Computed values

Crystal  Case  Method  Remark  Result
α-quartz SiO2  V_Si–P_Si, total magnetic moment 2 μB for q = +1 and 1 μB for q = 0  HISS  such values missed their lab check  relaxation energy (charge +1, from the geometry of charge 0) 2.54 eV; relaxation energy (charge 0, from the geometry of charge +1) 4.67 eV
monoclinic HfO2  Li_i–Ca_Hf, charge 0, spin 1/2, about C1 symmetry, nucleus: Li with 4 O at 1.88 to 1.99 Å, 1 Ca at 2.34 Å and 1 Hf at 2.61 Å, part of the defect, 3.93 Å from the atom with the most spin  r2SCAN on HSE06 geometries  this charge is never the stable one  isotropic ⁷Li hyperfine coupling a -0.17 MHz; axial ⁷Li hyperfine coupling b (A∥ = a + 2b) 0.34 MHz; quadrupole coupling eQVzz/h of ⁷Li -0.46 MHz; net spin on the atom (in its Voronoi cell) 0.000 electrons